Computed values

r²SCAN run on a-InGaZnO (In:Ga:Zn = 5:1:3) with one O atom replaced by F, at an O site originally bonded to Zn at 1.90 Å, Zn at 2.10 Å, In at 2.11 Å, In at 2.15 Å, Fermi level at the conduction band minimum, against ½F2 and ½O2 (remark: a learned potential made the glass; not checked against measurements; one site in one model) finished: formation energy (charge +1) = -1.36 eV
rev-vdW-DF2 run on atomic P adsorbed on Ru(0001) (remark: this method missed its lab check) finished: formation energy (against PH3(g) and H2(g)) = -2.26 eV
optB88-vdW//rev-vdW-DF2 run on CH₃O/ε-TaN(10-11) (N-terminated surface) (remark: the same calculation in rev-vdW-DF2 missed its lab check) finished: formation energy (against CH4(g), H2O(g) and H2(g)) = -1.28 eV
HISS run on fluorine interstitial in low-density a-InGaZnO₄ with a density of 4.75 g cm⁻³, at a site where it rests at charge -1 as a fluoride ion, with F bonded to Zn at 2.00 Å, Zn at 2.07 Å, Fermi level at the conduction band minimum, against ½F2 (remark: a learned potential made the glass; not checked against measurements; one site in one model) finished: formation energy (charge -1) = -3.85 eV
r²SCAN run on surface vacancy on fcc Ir(111), ideal cut (remark: not checked against measurements) finished: formation energy (against the bulk) = 1.60 eV
HSE run on amorphous Ga₂O₃ with one O atom replaced by N, at an O site originally bonded to Ga at 1.82 Å, Ga at 1.84 Å, Ga at 1.89 Å, Fermi level at the conduction band minimum, against ½N2 and ½O2 (remark: a learned potential made the glass; not checked against measurements, and a related check on crystals missed; one site in one model) finished: formation energy (charge +1) = 5.68 eV, formation energy (charge -1) = 3.26 eV
rev-vdW-DF2 run on adsorbed CHC on Si/Ti-terminated Ti₅Si₃(0001) (remark: this method missed its lab check; the program warned about an electronic state) finished: formation energy (against CH4(g) and H2(g)) = 0.86 eV
HSE run on oxygen vacancy in amorphous mixed In–Ga oxide, metal ratio In:Ga = 1:2, mean over 5 sites with 2 In + 1 Ga around the O site, Fermi level at the conduction band minimum, against ½O2 (remark: a learned potential made the glass; not checked against measurements) finished: formation energy (charge +2) = 4.27 eV